Simulation summary

We ran PBE+U on tetragonal PbCaTi2O6 in I-42m and found that its V/N is 12.2 Å3/atom.